DFT results

Ag₂Ga₂SeTe₃ in C2 by PET-OMAD-S (machine-learned potential) => G_H 16.39 GPa, Hill-averaged Young's modulus 44.11 GPa, highest Gamma-point phonon wavenumber of the calculated cell 217.1 cm-1, ν_H 0.345, polycrystalline P-wave velocity 3.413 km/s, transverse acoustic velocity v_T in polycrystalline form 1.659 km/s
SnC (tin carbide) in Cm by HISS => density of states within about 0.4 eV of the Fermi energy 0.068 states/eV per atom
Cl₂F₄KRbTi in Cm by GGA-PBEsol => ΔH_f -2.79 eV atom⁻¹
AsCa₃ClMgSe₂ in Immm by HSE => mean interatomic distance between magnesium and its 6 nearest neighbouring atoms 2.881 angstrom
MoPt₂W in Pmm2 by AM05 (remark: doubtful: it includes the strain energy of another functional's geometry) => ΔH_f -0.31 eV atom⁻¹
Ge₂Ru₃Ta in P4/mmm, +0.8% axial strain in the [001] direction by GGA-PBEsol => minimum optical phonon frequency ω_min at the Γ point (imaginary modes negative) 83.51 cm-1
Br₄Rb₂S in I4/mmm by DFT-LDA => bulk modulus 15 GPa
HfN₂STi in I4mm, +1% biaxial strain in (001), no Poisson relaxation by DFT-LDA => strain energy E_s 3.206 meV atom⁻¹, average in-plane stress (σ_xx + σ_yy)/2 (tensile > 0) 2.935 GPa
Ga₂In₂SSe₃ in R3m by r²SCAN (remark: doubtful: it includes the strain energy of another functional's geometry) => ΔH_f -0.65 eV atom⁻¹
Au₅Ta in Cmmm by DFT-LDA (remark: doubtful: it includes the strain energy of another functional's geometry) => ΔH_f 0.09 eV atom⁻¹
Cd₂GaLiS₄ in I-42m, with the lattice vectors of LiZn₂GaS₄ by r2SCAN+D4 => static ε_r 7.5
Al₂KRbS₄ in Pm by PET-OMAD-S (machine-learned potential) => average volume per atom 29.8 Å^3/atom